## Ni$_{2}$Ge [Pnma]
DFT-LDA results
remark: doubtful: the average over energy may be far from the value at the Fermi level itself, and can even change the other way
density of states within about 0.4 eV of the Fermi level: 0.494 states/eV per atom

## TiVO$_{4}$ [Pmmm]
DFT (PBE) results
density of states within about 0.4 eV of the Fermi level: 0.390 states/eV per atom
spin polarisation near the Fermi level: 92.42 %
largest spin moment on one atom: 1.026 μB

## Ta2Co12P7 [P-6]
DFT (PBEsol) results
density of states within about 0.4 eV of the Fermi level: 0.856 states/eV per atom
largest spin moment on one atom: 0.498 μB

## HfTaC$_{2}$ [C2/m], ordered C2/m structure
DFT (r2SCAN) results
density of states within about 0.4 eV of the Fermi level: 0.244 states/eV per atom
energy relative to the Cm order: 3.846 meV/atom

## TiNbGeSi$_{3}$ [C222]
r2SCAN+rVV10 results
density of states within about 0.4 eV of the Fermi level: 0.268 states/eV per atom

## Ti$_{5}$NbC$_{3}$N$_{3}$ [Cm], uniaxially strained by -2.4% along [100]
DFT (r2SCAN) results
density of states within about 0.4 eV of the Fermi level: 0.322 states/eV per atom
energy relative to the unstrained cell: 8.905 meV/atom
uniaxial stress, positive in tension: -11.48 GPa

## Ta$_{2}$TiCN$_{2}$ [Cm]
DFT (PBE) results
density of states within about 0.4 eV of the Fermi level: 0.391 states/eV per atom

## ZrWN2 [P-6], -1.5% biaxial strain in the (10-10) plane
DFT (PBEsol) results
density of states within about 0.4 eV of the Fermi level: 0.159 states/eV per atom

## Sr$_{3}$Nb$_{2}$SnO$_{9}$ [P4/mmm]
DFT (PBEsol) results
density of states within about 0.4 eV of the Fermi level: 0.178 states/eV per atom

## Pd$_{2}$LiBi [Fm$\bar{3}$m]
DFT (r2SCAN) results
density of states within about 0.4 eV of the Fermi level: 0.401 states/eV per atom

## MoAl$_{12}$ [Im$\bar{3}$]
DFT (PBEsol) results
density of states within about 0.4 eV of the Fermi level: 0.321 states/eV per atom

## HfTa$_{4}$W$_{2}$C$_{7}$ [R3m], biaxial ε$_{∥}$ = +0.75%, (0001) plane
DFT (PBEsol) results
density of states within about 0.4 eV of the Fermi level: 0.338 states/eV per atom
energy relative to the unstrained cell: 2.088 meV/atom
mean in-plane stress, positive in tension: 4.372 GPa